Calculated properties

crystal	space group	system	theory	remark	result
double perovskite La2CoFeO6	P21/c	-	r2SCAN+U	-	magnetisation 0.50 T
InS	Pnnm	Br on S's site, in the growth that favours it most	r2SCAN with HSE06 band edges	further charges may be stable	formation energy with Fermi level at valence band top (charge -1) 3.40 eV
orthorhombic BiInO₃(110)/orthorhombic Sr₂In₂O₅(100) heterointerface	-	-	r2SCAN+rVV10 with HSE06 band edges	-	conduction offset (film less substrate) 0.82 eV
SrTiPt2Zn	I-4m2	-	DFT (r2SCAN)	-	field gradient Vzz (Pt) -26.6 ×10²¹ V/m²; field gradient's asymmetry (Pt) 0.79
silver mercury fluoride AgHgF₄	I4/mcm	-	DFT (r2SCAN)	-	field gradient's asymmetry (Ag) 0.15; field gradient Vzz (Hg) 3.76 ×10²¹ V/m²; field gradient's asymmetry (Hg) 0.00; quadrupole coupling size (Hg) 35.2 MHz; highest NQR line (Hg) 17.6 MHz
Ta3Ru5B2	P4/mbm	-	r2SCAN + spin-orbit coupling	The undoped crystal's own electrons and holes change the coefficient by 10 μV/K or more up to 10²¹ per cm³ at 300 K, up to 10²¹ at 600 K and up to 10²¹ at 900 K, and the second set's often at heavier doping and lower temperature too. Those values, of which some even have their sign reversed, hang on the overlap, and on giving electrons and holes the same relaxation time. r2SCAN can close a real gap. HSE06 gives these bands no gap	undoped Seebeck coefficient with scattering by density of states (300 K) -8 μV/K
MgTi2CoIr2Ga2	P-4m2	-	DFT (r2SCAN)	-	field gradient's asymmetry (Ga) 0.64
intermetallic Ca₂IrGa₃	P6₃/mmc	-	DFT (r2SCAN)	-	field gradient Vzz (Ir) -6.71 ×10²¹ V/m²; field gradient's asymmetry (Ir) 0.00
monoclinic Ga₂O₃	-	O vacancy defect complexed with a substitutional Hf impurity at the Ga site (VO–HfGa)	DFT (r2SCAN)	Hf_Ga–v_O(+3) is lower with its parts further apart	binding energy (positive if they attract) (Hf_Ga(+1) + v_O(+2) → Hf_Ga–v_O(+3)) -1.08 eV
strontium hafnium tin oxide Sr₄Hf₃SnO₁₂	P1̄	Sn on the Hf site (SnHf), 1a site (0, 0, 0), most favorable growth conditions for the defect	r2SCAN with HSE06 band edges	further charges may be stable	formation energy with Fermi level at valence band top (charge 0) 0.00 eV
Ba4PtAg	P4/mmm	-	DFT (r2SCAN)	-	field gradient Vzz (Ag) 0.27 ×10²¹ V/m²
titanium niobium oxide TiNbO₄	I4̄m2	-	r2SCAN+U	-	site moments (Ti) 0.54 μB; site moments (Nb) 0.08 μB